Q: What does r2SCAN+U give for the (10-11) face of strontium calcium manganese oxide Sr3CaMnO6 [R-3c, No. 167] (terminated by O over SrCa, from the bulk band edges)?
A: The EA is 1.04 eV.

Task: estimate the DFT-r2SCAN result for the (001) face of Nb2P4O15 [P21, No. 4] (terminated by O over 2 O, from the bulk band edges).
Answer: EA 4.89 eV

Q: What does DFT-HSE06 give for the (11-1) face of C4H4N4O2Zn [P21/c, No. 14] (terminated by half a plane of O2H2 over N, from the bulk band edges)?
A: The EA is 1.85 eV.

Task: estimate the DFT-HSE06 result for the (10-10) face of Na2BaMg(PO4)2 [P-3, No. 147] (terminated by O over NaPO, from the bulk band edges).
Answer: EA 0.99 eV

Q: What does r2SCAN+U+rVV10 give for the (01-15) surface of Ni2Ge(BO3)2 [R-3] (ending in O over NiBO2, from the bulk band edges)?
A: The EA is 2.86 eV.

Task: estimate the DFT-HSE06 result for the (001) face of ordered AgInSe0.5S1.5 [C2, No. 5] (terminated by Ag over Se, from the bulk band edges).
Answer: EA 4.71 eV

Q: What does DFT-r2SCAN give for the (20-5) surface of Li8Bi2PdO10 [C2/m] (ending in Li8Bi2PdO10 over Li8Bi2PdO10, from the bulk band edges)?
A: The EA is 3.95 eV.

Task: estimate the DFT-r2SCAN result for the (001) face of cadmium silicon diphosphide chalcopyrite (terminated by half a plane of P over CdSi, from the bulk band edges).
Answer: EA 4.26 eV

Q: What does DFT-r2SCAN give for the (001) face of ordered Ba0.5Ca0.5O2 [P-1, No. 2] (terminated by O over Ba, from the bulk band edges)?
A: The EA is 1.54 eV.

Task: estimate the DFT-r2SCAN result for the (001) face of strontium yttrate (SrY2O4) [Pnma, No. 62] (terminated by O over O and Sr, from the bulk band edges).
Answer: EA 1.32 eV

Task: estimate the DFT-r2SCAN result for the (102) face of ordered CuIn0.5Ga0.5S2 [I-4, No. 82] (terminated by S over Cu2InGaS2, from the bulk band edges).
Answer: EA 4.51 eV

Q: What does DFT-r2SCAN give for the (10-17) face of ordered Sr0.5Ca0.5O [R-3m, No. 166] (terminated by half a plane of Ca over O, from the bulk band edges)?
A: The EA is -0.25 eV.

Task: estimate the DFT-r2SCAN result for the (001) surface of YBiO4 [P2/c] (ending in half a plane of O over half a plane of O, O and YBi, from the bulk band edges).
Answer: EA 6.74 eV

Q: What does DFT-r2SCAN give for the (100) surface of half-Heusler TiPtSn [F-43m] (ending in Pt over TiSn, from the bulk band edges)?
A: The EA is 3.97 eV.

Task: estimate the DFT-r2SCAN result for the (010) face of ordered Cd0.2Zn0.8Se0.8S0.2 [Imm2, No. 44] (terminated by Se over Zn and Zn, from the bulk band edges).
Answer: EA 4.28 eV

Q: What does DFT-r2SCAN give for the (121) face of yttrium chromium sulfide YCrS3 [Pnma, No. 62] (terminated by S (out of 3 S) over 2 S (out of 3 S) and S, from the bulk band edges)?
A: The EA is 5.34 eV.